Task: estimate the RPBE result for the (11̄0) facet of triclinic aluminum molybdenum sulfide AlMo₆S₈ (space group P1).
Answer: RPBE adsorption energy of H 0.14 eV